Simulation summary

PbCO3 (space group Pmmn), at 4 GPa by r²SCAN+rVV10 -> longest distance from C to its first shell of neighbours 1.302 Å, change in volume -5.099 %